First-principles data

r²SCAN gives SrLaZnRuO6 (P21) a formation energy of -2.4 eV atom⁻¹.
r²SCAN gives Zr2B (P-6m2) a formation energy of -0.5 eV atom⁻¹.
r2SCAN+rVV10 predicts that CdAs4 (P41212) has a formation energy of -0.1 eV atom⁻¹.
r2SCAN+rVV10 predicts that PtMo7Se16 (P1) has a formation energy of -0.6 eV atom⁻¹.
r²SCAN gives Rh3Ge2Si (P1) a formation energy of -0.6 eV atom⁻¹.
r2SCAN+rVV10 gives Hg3Zn2TeSe4 (Imm2) a formation energy of -0.4 eV atom⁻¹.
GGA-PBEsol predicts that YFe2GaC (Cmcm) has a formation energy of -0.4 eV atom⁻¹.
r²SCAN predicts that Sr2Mg(BO3)2 (C2/m) has a formation energy of -3.1 eV atom⁻¹.
r²SCAN predicts that Hf3GeN2 (P63/mmc) has a formation energy of -1.4 eV atom⁻¹.
r²SCAN predicts that Ba2Sb2O7 (Cmcm) has a formation energy of -2.1 eV atom⁻¹.
r²SCAN predicts that Pd8In2Te (P4/mmm) has a formation energy of -0.5 eV atom⁻¹.
r2SCAN+rVV10 gives Cs2MgF4 (I4/mmm) a formation energy of -3.4 eV atom⁻¹.